DFT results

Hf₂PdAg in #123 by LDA+U (remark: doubtful) → electronic density of states near the Fermi level (within about 0.2 eV) 1.023 states/eV per atom, average v_F 3.379 10⁵ m/s
ZnSe in #225, under biaxial strain of +1% in the (001) plane by TPSS → electronic density of states near the Fermi level (within about 0.2 eV) 0.320 states/eV per atom, average v_F 4.399 10⁵ m/s, strain energy -0.517 meV/atom, mean in-plane normal stress in the tension-positive convention 1.371 GPa
Co₂CuAl in #225, keeping the Rh₂CuAl lattice by WC → electronic density of states near the Fermi level (within about 0.2 eV) 1.460 states/eV per atom, average v_F 1.954 10⁵ m/s, degree of spin polarisation around E_F -67.03 %, largest local magnetic moment (spin contribution) 0.797 μ_B
ZrCuPdAl in F-43m by rev-vdW-DF2 → electronic density of states near the Fermi level (within about 0.2 eV) 0.404 states/eV per atom, average v_F 4.463 10⁵ m/s
HfNbSnC in #164 by PBEsol → electronic density of states near the Fermi level (within about 0.2 eV) 0.359 states/eV per atom, Hill-averaged shear modulus G_H 97.68 GPa, isotropic Young's modulus in the Voigt–Reuss–Hill (VRH) scheme 244.2 GPa, stiffness matrix element C11 275.5 GPa, stiffness matrix element C12 91.81 GPa, stiffness matrix element C13 112.7 GPa
NiAl₄Pb in #123 by HSE06 → electronic density of states near the Fermi level (within about 0.2 eV) 0.336 states/eV per atom
Ti₃Au in #139 by LDA → electronic density of states near the Fermi level (within about 0.2 eV) 1.443 states/eV per atom
ScTiIr₂ in #65, keeping the ScHfIr₂ lattice by PBEsol → electronic density of states near the Fermi level (within about 0.2 eV) 0.654 states/eV per atom, average v_F 4.131 10⁵ m/s, direction-averaged Drude plasma frequency 4.750 eV, orientation-averaged ρλ product 11.20 10⁻¹⁶ Ω m²
Ti₂Nb₃ in #166, keeping the Ti₂W₃ lattice by LDA → electronic density of states near the Fermi level (within about 0.2 eV) 1.516 states/eV per atom
D0a TaNi₃ by rMS-RPBEl → electronic density of states near the Fermi level (within about 0.2 eV) 0.610 states/eV per atom
CuGeAsTe in #160 by HSE06 → electronic density of states near the Fermi level (within about 0.2 eV) 0.174 states/eV per atom, average v_F 4.483 10⁵ m/s
TiRh2Al3 in P4/mmm by PBEsol → electronic density of states near the Fermi level (within about 0.2 eV) 0.411 states/eV per atom, Hill-averaged shear modulus G_H 90.83 GPa, isotropic Young's modulus in the Voigt–Reuss–Hill (VRH) scheme 230.4 GPa, stiffness matrix element C11 293.6 GPa, stiffness matrix element C12 92.53 GPa, stiffness matrix element C13 131.2 GPa